Calculated properties

(SH + H)/Ge(100)-(2×1) (one pair per dimer, all SH on one side of the row), Hf atom (in C6H18HfN3; bonded to 3 N, and to S of the surface) of the adsorbed product of the step S-H* + Hf(NMe2)4 → S-Hf(NMe2)3* + HNMe2, adsorption density 0.78 nm⁻² by r2SCAN+rVV10 (remark: the product may have lower forms) → shortest Hf–N bond length 2.00 Å, longest Hf–N bond 2.01 Å, adsorbate–substrate bond distance d(Hf–S) 2.51 Å, height h above the top non-H atom of the adsorbate-free slab 1.9 Å
2H-Se2W, vacancy–O defect pair (V_W–O_Se), 2H, expt. lattice constants, q = -1, Cs defect symmetry by RPBE (remark: the ground state's spin is unsure) → interatomic distance d_O–W from the defect O, averaged over 2 adjacent W atoms 1.970 Å
first intermediate in the aqueous oxidation of the Si-Si bond of Si(AsH2)(SiH3)(OH)-SiH3 (a cluster model of silicon with arsenic) by H2O2, 3 further explicit waters, etchant at 1 mol/L, multistep oxidation; at this point: adduct by B3LYP-D4/C-PCM → Si–Si distance to the leaving group 2.353 Å
beta-ZrF4 (100), ligand transfer F* + Al(CH3)3 → CH3* + AlF(CH3)2, which hands CH3 to a top Zr atom (originally bonded to 6 F; already with 1 CH3 in place of as many F), 1.54 nm² surface cell by rev-vdW-DF2//r2SCAN+rVV10 (remark: not checked against measurements) → ΔE_ads before reaction (negative if bound) -0.86 eV, ΔE_rxn (separated reactants → adsorbed products, before desorption) -0.44 eV, reaction energy from the separated reactants to the separated products, in the surface's lowest form found 0.44 eV
Ge(OH)2F-GeH3 + CH3COOOH reaction (aqueous Ge-Ge oxidation, cluster model of Ge), 3 additional explicit water molecules, 1 M etchant, stepwise oxidation by ωB97M-V/SMD//B3LYP-D4 (remark: this method missed its lab check) → Gibbs free energy of the reactant complex relative to the separated reactants at 25 °C 18.0 kJ/mol, first transition-state Gibbs energy referenced to infinitely separated reactants (germanium–oxygen bond formation and 2 hydrogen transfers, 25 °C) 59.9 kJ/mol, ΔG for forming the first intermediate, an adduct, from the separate reactants at 25 °C 32.2 kJ/mol, G(TS2) − ΣG(isolated reactants) for the Ge–O bond-forming step at 25 °C 56.2 kJ/mol, G_rel of intermediate 2 (adduct, 25 °C, reference: reactants at infinite separation) 46.1 kJ/mol, relative free energy of the product complex (PC) at 25 °C, with the sum of the isolated reactants set to zero -347.4 kJ/mol
Al substituting for Co at the Σ5 (310)[001] symmetric tilt grain boundary in fluorite CoSi2, areal solute density 1/0.89 nm⁻² by r²SCAN (remark: not checked against measurements; the fracture surfaces are metastable; the host has moments that may be an artifact) → solute-induced change in the work of separation per solute atom in the Rice-Wang model, lowest-energy site on either fracture surface (negative = embrittling) -0.63 eV
beta-N4Si3 (space group P63/m), vacancy–Ti defect pair (V_N–Ti_Si), 3-fold Si-coordinated N site, mean distance 1.73 Å, total magnetic moment 0 μB for q = +1 and 1 μB for q = 0 by r²SCAN (remark: such barriers missed their lab check, and real ones can be far lower) → classical barrier to hole trapping by the defect in charge state 0, from configuration-coordinate curves 0.12 eV, nonradiative hole capture barrier in the Marcus approximation, charge state 0 before capture 0.11 eV
LaF3(0001), ligand transfer F* + MoO2Cl2 → Cl* + MoO2FCl, which hands Cl to a top La atom (originally bonded to 9 F), 1.33 nm² cell by RPBE//r2SCAN+rVV10 (remark: not checked against measurements; other bonds change too) → energy of reaction between the separated reactants and the separated products 0.07 eV, ΔE_rxn (separated reactants → adsorbed products, before desorption) 0.09 eV, reaction energy of the product desorption step -0.02 eV
non-crystalline Ga-Zn oxide of metal composition Ga:Zn = 2:1, Ga atom (bonded to 5 O; to 4 O without the defect; 2.43 Å from the defect) at interstitial H (charge +1; as a hydroxyl; nearest metals Ga at 2.4 Å, Zn at 2.5 Å, Zn at 2.6 Å, Ga at 2.7 Å and Ga at 3.0 Å) by r²SCAN (remark: such values missed their lab check; a learned potential made the glass; includes a lasting rearrangement of the glass) → ⁷¹Ga quadrupole coupling C_Q (eQV_zz/h) 25.6 MHz, η_Q 0.34
monoclinic Ga2O3, Li–Be defect pair (Li_Ga–Be_Ga), charge 0, spin 1/2, on the Ga site with 4 O at a mean 1.84 Å and the Ga site with 4 O at a mean 1.84 Å, about C1 symmetry, nucleus: Ga with 6 O at 1.94 to 2.09 Å, 3.23 Å from the atom with the most spin by DD-PBE0 on HSE06 geometries (remark: the isotropic part lacks core polarization) → isotropic hyperfine parameter a(⁶⁹Ga) -19.1 MHz, b(⁶⁹Ga) (axial hf term, A∥ = a + 2b) 0.39 MHz
gaseous RhCp(CO)(NMe3), name: carbonyl(cyclopentadienyl)(trimethylamine)rhodium by binary-encounter-Bethe (BEB) theory on G0W0 levels//ωB97X-D3(BJ) (remark: not checked against measurements) → Maxwellian electron-impact ionization rate coefficient at T_e = 2 eV 2.6e-15 m³/s, Maxwellian electron-impact ionization rate coefficient at T_e = 3 eV 1.3e-14 m³/s, Maxwellian electron-impact ionization rate coefficient at T_e = 5 eV 6.3e-14 m³/s, Maxwellian electron-impact ionization rate coefficient at T_e = 10 eV 2.7e-13 m³/s
the gas-phase dissociative ionization e⁻ + SbCl3(NMe3) → SbCl3 + NMe3⁺ + 2 e⁻ by B2GP-PLYP-D3(BJ)//ωB97X-D3(BJ) (remark: not checked against measurements) → thermodynamic energy threshold E_thr at 0 K 8.39 eV
S_O near the a-HfO2/monolayer MoS2 interface, 1.2 Å from interface 1 in a-HfO2, coordinated by 3 Hf by r2SCAN+rVV10 (remark: one site in one model; includes a wider rearrangement of the stack; the same calculation in HSE06 missed its lab check) → effective Hubbard correlation energy U of the defect at charge +1 -0.65 eV
OH-terminated SiO2(101) (α-cristobalite, single silanols, 4.9 OH nm⁻²), etch step (*O)3SiF + HF(g) → (*O)2SiF2 + *OH (HF breaking the Si-O back bond; biaxially strained by -2%), 1.57 nm² surface cell by transition-state theory on rev-vdW-DF2//r2SCAN+rVV10 (remark: r2SCAN+rVV10 missed its lab check on barriers; a lower path may exist) → log base 10 of the number of barrier crossings per second per open site from the gas at 250 °C and 1 Torr -6.6, log base 10 of the number of barrier crossings per second per open site from the gas at 600 °C and 1 Torr -2.9, log10 of the rate constant in s⁻¹ for passage from the adsorbed state through the TS at 25 °C -13.4, log10 of the rate constant in s⁻¹ for passage from the adsorbed state through the TS at 250 °C -2.4, log10 of the rate constant in s⁻¹ for passage from the adsorbed state through the TS at 600 °C 3.5
freestanding AlN thin film with (0001) orientation and 7 cation layers derived from the wurtzite structure (P63mc), 2×2 supercell, 3 × (OH⁻ on the +P face, H⁺ on the −P face), 1 Y_Al per 33 Å² cell in the outermost −P cation layer by one-shot HSE06 on r2SCAN+rVV10 orbitals and geometries (remark: not checked against measurements; includes a lasting rearrangement of the host; sensitive to the arrangement of H; the k-mesh can miss a band edge) → ionization potential (IP) on the positive-polarization side 6.02 eV, VBM depth below the vacuum level of the negative polar face 2.16 eV, P+ surface electron affinity 4.86 eV, EA (negative polar face) 1.00 eV, theoretical VBM–CBM gap (counting any surface states) 1.2 eV
elementary step SiH(CH3)3* → Si(CH3)3* + H* on CH3-covered Mo(110) with 7.1 preadsorbed CH3 per nm², surface cell area 1.12 nm² by rev-vdW-DF2 (remark: this method missed its lab check on clean surfaces' barriers; the clean surface's value is doubtful) → difference in gas-referenced transition-state energy between the covered and clean surfaces (covered − clean) 0.40 eV
AlNi (space group Pm-3m), randomly distributed substitutional Mo on Ni sites, defect-to-lattice-site ratio 6.1:100, corresponding to 12% of the nickel positions by GGA-PBEsol → rms displacement u_rms of atoms from their lattice sites 0.11 Å, largest eigenvalue of the strain tensor relative to the volume-matched perfect crystal, in any cell, accurate to within 2 points 1.4 %
one sodium atom adsorbed on a 1T-phase PtSe2 monolayer by transition-state theory on rev-vdW-DF2 with r2SCAN+rVV10's prefactor (remark: the same calculation in r2SCAN+rVV10 missed its lab check on barriers) → per-path rate constant for hopping in the lowest-barrier direction at 25 °C 6.8e+10 s⁻¹
cubic O3Y2 (space group Ia-3), Zr–F defect pair (Zr_Y–F_O), energetically preferred configuration in each charge state by HSE06 (remark: the supercell may bias an open shell's anisotropy; not checked against measurements) → minimum dE_f/dε over defect orientations for biaxial tensile strain in the (001) plane, q = -1, E_F at the VBM -59 meV/%, upper bound over defect orientations of the formation energy change per unit tensile biaxial strain in the (001) plane, charge -1, Fermi level at VBM -22 meV/%, lowest slope of formation energy vs. tensile strain among defect orientations, uniaxial stress along [110], charge -1, Fermi level at the valence band maximum -47 meV/%, maximum strain derivative of the defect formation energy over orientations, uniaxial tension along [110], charge state -1, Fermi level at the VBM 23 meV/%
bare Al(111), ordered monolayer of the phosphonic acid C11H25O3P (R-PO(OH)2 → RPO3H* + ½ H2, R = undecyl), 4.84 molecules per nm², 1 per cell by rev-vdW-DF2 (remark: not checked against measurements) → bare-substrate work function 4.32 eV
ferroelectric orthorhombic HfO2, vacancy–C defect pair (V_O–C_O), charge state -4, 3-fold coordinated O site, C1 symmetry by r²SCAN → interatomic distance d_C–Hf from the defect C, averaged over 3 adjacent Hf atoms 2.081 Å, total spin magnetic moment 0 μB
cubic diamond (C), O–Mg defect pair (O_C–Mg_C), charge +1, spin 3/2, about Cs symmetry, nucleus: Mg with 1 O at 1.72 Å and 10 C at 1.87 to 2.58 Å, part of the defect, 2.35 Å from the atom with the most spin by HSE06 (remark: the ground state is unsure) → ²⁵Mg NQCC -23.1 MHz, quadrupolar asymmetry parameter η_Q 0.30, N↑ − N↓ in the atom's Voronoi cell 0.132 electrons, s-orbital spin population in the atom's PAW sphere -0.008 electrons, atomic p spin population ρ_p (PAW sphere) 0.063 electrons, N_d↑ − N_d↓ in the atom's PAW sphere 0.040 electrons
bare ruthenium (0001) substrate, band of the bend of CH bonded to two C and Ru (mixed with the C-C stretch of CH bonded to two C and Ru; the highest in wavenumber of 6 such; 2 modes per cell) at the reacting site before the step C5H5* + H* → CpH (earlier: CpH dissociates at a bond to H), cell area 1.0 nm² by GGA-PBEsol (remark: not checked against measurements) → infrared intensity per cell for polarization perpendicular to the surface 0.1 km/mol
3C-SiC (space group F-43m), Cr on Si's site, 3C polytype, charge 0, spin 1, about Td symmetry, nucleus: Si with 4 C at 1.89 Å, 5.34 Å from the atom with the most spin, mean of 12 alike by DD-PBE0 on HSE06 geometries (remark: the isotropic part lacks core polarization) → isotropic hyperfine interaction with the ²⁹Si nucleus -0.45 MHz, ²⁹Si dipolar hyperfine coupling T (A∥ = a_iso + 2T) -0.09 MHz
amorphous multicomponent oxide with In, Ga and Zn cations in a mole ratio of 1:4:1, O atom (bonded to 2 Ga and 1 Zn; to 3 Ga and 1 Zn without the defect; 3.37 Å from the defect) at an O vacancy holding one H (charge -1; as H on metal; the missing O was bonded to 1 In, 2 Ga and 1 Zn; nearest metals Ga at 1.7 Å, Zn at 2.1 Å, In at 2.3 Å, Ga at 2.6 Å and Ga at 3.4 Å) by HSE06 on r2SCAN geometries (remark: such values missed their lab check; a learned potential made the glass; metals trap two of the electrons, and in HSE06 such forms are almost never as stable as charge +1; includes a lasting rearrangement of the glass; the sign means little, as η is near 1) → ¹⁷O quadrupolar coupling constant C_Q 3.90 MHz
ordered Ga0.875Al0.125As (space group F-43m), Li replacing Ga, ordered alloy, 24g site, 4 As nearest neighbours at a mean 2.46 Å, elemental reservoirs by rev-vdW-DF2 with HSE06 band edges (remark: not checked against measurements) → defect formation enthalpy with the Fermi energy at midgap 0.56 eV, stable charge state q at midgap E_F -2 e
solid Sc(thd)3, ordered representation of a disordered molecular crystal, in space group C2/c, primitive cell containing 4 formula units by rev-vdW-DF2 (remark: this method missed its lab check on differences between like compounds; probably too high, as the crystal has no thermal expansion or disorder) → S_gas − S_solid at 298 K and 1 bar 299 J/(mol K)
outward F diffusion at IrSi(011) (Si-terminated), b<a<c axes, F at 1.3 atoms per nm², from the minimum-energy site in the 0–2.15 Å depth range to the minimum-energy site at the surface by RPBE + harmonic transition-state theory on rescaled rev-vdW-DF2 geometries and vibrations (remark: not checked against measurements; a host atom moved far off its site; the saddle leads to a state with a displaced host atom) → rate constant at 200 °C expressed as log₁₀(k/s⁻¹) -3.7, rate constant at 300 °C expressed as log₁₀(k/s⁻¹) -0.8, rate constant at 400 °C expressed as log₁₀(k/s⁻¹) 1.2
the aqueous cleavage of the Si-Si bond of Si(OH)-Si at a corner of a ten-atom cage cut from silicon and capped with H, as on a (111) face (a cluster model of silicon) by HF2⁻ with NH4⁺, 3 further explicit waters, etchant at 1 mol/L, its parts already together, associative path by LC-ωPBE-D3(BJ)/SMD//B3LYP-D4 (remark: this method missed its lab check; no saddle was found, so a constrained structure stands in for it) → ΔG(separated reactants → TS2) at 25 °C (H transfer with Si–Si bond breaking) 90.2 kJ/mol
ordered Hf0.5Zr0.5O2 (space group Pc), Ti–N defect pair (Ti_Hf–N_O), polar orthorhombic phase, Hf and Zr in alternate (001) planes, charge +3, on the O site with 2 Hf at 2.04 to 2.13 Å and 1 Zr at 2.17 Å, atom: O with 1 N at 1.45 Å, 1 Ti at 1.99 Å, 1 Zr at 2.42 Å and 1 Hf at 2.77 Å, 1.5 Å from the defect by r2SCAN ΔSCF (remark: such values missed their lab check) → O 1s core-level shift relative to the same site in the perfect crystal 2.85 eV, O 1s binding energy minus its site-averaged value in the defect-free lattice 2.63 eV, O 1s BE shift due to initial-state effects, relative to the same lattice site in the pristine bulk 2.96 eV, final-state contribution to the O 1s core-level shift relative to the same site in the perfect crystal -0.11 eV
amorphous multicomponent oxide with In, Ga and Zn cations in a mole ratio of 2:3:1, O atom (bonded to 1 In and 2 Ga; 3.83 Å from the defect) (the lower in shift of 2 such) at interstitial H (charge +1; as a hydroxyl; nearest metals Ga at 2.5 Å, In at 2.6 Å, In at 2.6 Å, In at 2.8 Å and Zn at 3.2 Å) by r²SCAN (remark: not checked against measurements; a learned potential made the glass; includes a lasting rearrangement of the glass; without the cell's charged background, about 0.2 eV higher per unit of positive charge; with the core hole its sign may differ) → O 1s binding energy shift without final-state effects, relative to the O average in the defect-free film -0.36 eV, initial-state contribution to the O 1s binding energy shift, referenced to the same atom with no defect present 0.17 eV
the reaction Ru(acac)2(CO)2* → Ru(CH3C(O)CC(CH3)O)(acac)(CO)2* + H* on Al-terminated RuAl(100) precovered with 14.9 Al per nm², 1.61 nm² cell, acac: acetylacetonate by harmonic transition-state theory on rev-vdW-DF2 (remark: this method missed its lab check on clean surfaces' barriers; the program warned about an electronic state; an adsorbed state may be short-lived; the layer is metastable; may be too fast, as any rise to the separated fragments isn't counted) → log10 of the forward rate constant in s⁻¹ at 200 °C -2.2, log10 of the forward rate constant in s⁻¹ at 300 °C 0.5, log10 of the forward rate constant in s⁻¹ at 400 °C 2.3